Computed values

optB86b-vdW run on Ta4CoSi (space group I422, No. 97), V_Ta (q = 0), 24-atom cell, from the pure elements (remark: doubtful: it includes the strain energy of another functional's geometry) finished: formation energy = 3.8 eV
PET-OMat-S (machine-learned potential) run on ScAl2 (space group Cmmm), neutral Al vacancy, 72-atom cell, Al-rich finished: formation energy = 1.6 eV
rVV10 run on LiMn3S4F2 (space group P-3m1, No. 164), P_S (3-fold site), 1 in 12 finished: a = 3.424 Å, cell length c = 15.86 Å, average of the 3 shortest interatomic distances from the doping site = 2.376 Å, relative variation of the volume per atom = -0.028 %
MACE-MPA-0 (machine-learned potential) run on Ta3MoIr8Co4 (space group Cm, No. 8) finished: G_VRH = 146.2 GPa, VRH Young's modulus = 379.4 GPa, highest phonon frequency at q = 0 for the cell used in the calculation = 219.8 cm-1, ΔE_mix vs. Ama2 TaIr2Co and Ama2 MoIr2Co = 6.806 meV per atom, VRH Poisson's ratio = 0.298, aggregate compressional wave velocity VP = 5.345 km/s
HSE06 run on Pt2Au13 (space group P-1, No. 2), V_Pt (q = 0), 30-atom cell finished: N(E) within ~0.4 eV of EF = 0.241 states/eV per atom
HISS run on TiSn2S2Se4 (space group C2/m, No. 12) finished: calculated bandgap energy = 0.9 eV
evGW0@r2SCAN run on cadmium tin diphosphide chalcopyrite finished: calculated max. energy gap near EF = 0.921 eV, calculated occupied-unoccupied gap = 0.921 eV [experimental value: band gap = 1.2 eV]
r2SCAN run on V2CrMn (space group Fm-3m, No. 225), (110) surface plane, 4.0 Å film finished: N(E) within ~0.2 eV of EF = 1.303 states/eV per atom
HSE06 run on Ti2NbIn (space group Cmcm, No. 63), (001) surface plane, 7.1 Å film (remark: doubtful: it includes the strain energy of another functional's geometry) finished: surface energy γ = 2.0 J/m²
PBEsol run on Y2CdSe4 (space group I4_1/amd, No. 141), Sb_Se, 1 in 16 (remark: doubtful) finished: total magnetic moment per cell = 0.217 μ_B, largest atomic spin magnetic moment = 0.067 μ_B
MACE-MPA-0 (machine-learned potential) run on Ti2NbSi6 (space group C222, No. 21) finished: G_VRH = 128.0 GPa, VRH Young's modulus = 314.0 GPa, VRH Poisson's ratio = 0.226, aggregate compressional wave velocity VP = 8.851 km/s, vt (polycrystal) = 5.265 km/s, elastic Debye temperature θD = 715.6 K
HSE06 run on Mg12W6O29N (space group Cm, No. 8) finished: a = 10.10 Å, length of lattice vector b = 11.37 Å, cell length c = 10.04 Å
r2SCAN run on fergusonite gadolinium orthoniobate, Ag_Nb, 1 in 4 finished: total magnetic moment per cell = 28 μ_B, largest atomic spin magnetic moment = 6.919 μ_B
MACE-MPA-0 (machine-learned potential) run on Sc6BiO12 (space group R-3, No. 148) finished: V/N = 12 Å^3/atom
DD-r2SCANH run on TlIn4I5 (space group Immm) finished: calculated max. energy gap near EF = 2.154 eV, calculated occupied-unoccupied gap = 2.154 eV
HSE06 run on ScZrTi2P2 (space group I4mm, No. 107), V_Ti (q = 0), 30-atom cell, from the pure elements (remark: doubtful: it includes the strain energy of another functional's geometry) finished: formation energy = 1.3 eV